Calculated properties

rev-vdW-DF2//r2SCAN+rVV10 gives GaMe3 adsorbed on Si(100)-(2×1), with one F on each dimer atom (coverage 0.85 per nm², intact) (remark: not checked against measurements; at best metastable, as a reacted form is lower in r2SCAN+rVV10) an adsorption energy, defined as E(adsorbate/surface) − E(surface) − E(free adsorbate) of -0.33 eV.

RPBE-D3//r2SCAN+rVV10 predicts that Co(CO)3(NO) adsorbed on α-cristobalite SiO2(101) with 2.4 –OSi(CH3)3 and 2.4 –OH per nm² (coverage 0.61 per nm², intact) (remark: not checked against measurements; one of several forms of this termination) has an adsorption energy, defined as E(adsorbate/surface) − E(surface) − E(free adsorbate) of -0.47 eV.

r2SCAN+rVV10 gives SiMe3F adsorbed on Ru(0001), with a quarter layer of O in hcp hollows (2×2) (coverage 0.99 per nm², intact) (remark: not checked against measurements) an adsorption energy, defined as E(adsorbate/surface) − E(surface) − E(free adsorbate) of -0.87 eV.

RPA+rSE@PBEsol//r2SCAN+rVV10 gives acetic acid adsorbed on fluorinated monoclinic HfO2(-111), with 18.3 F per nm² (coverage 0.76 per nm², intact) (remark: not checked against measurements; the surface is metastable, as it has a lower form; a bond of the surface opens) an adsorption energy, defined as E(adsorbate/surface) − E(surface) − E(free adsorbate) of -1.42 eV.

HSE06-D3//r2SCAN+rVV10 predicts that hydroxylated α-Al2O3(0001) with 5.1 terminal OH and 5.1 bridging OH per nm², with HF adsorbed (coverage 0.73 per nm², intact) (remark: not checked against measurements; at best metastable, as a reacted form is lower in r2SCAN+rVV10) has an adsorption energy, defined as E(adsorbate/surface) − E(surface) − E(free adsorbate) of -0.83 eV.

r2SCAN+rVV10//rev-vdW-DF2 predicts that N2 adsorbed on Mo(110) precovered with 16.9 Si per nm² (1.12 nm² cell) (remark: the same calculation in rev-vdW-DF2 missed its lab check on clean surfaces) has an energy of adsorption (negative = exothermic) of -0.13 eV.

rev-vdW-DF2//r2SCAN+rVV10 gives SiF4 adsorbed on amorphous Si3N4 with 4.3 NH2 and 4.3 NH per nm² (coverage 0.86 per nm², intact) (remark: not checked against measurements; one small patch, and a learned potential made the glass; the surface is metastable, as it has a lower form; at best metastable, as a reacted form is lower in r2SCAN+rVV10) an adsorption energy, defined as E(adsorbate/surface) − E(surface) − E(free adsorbate) of -0.81 eV.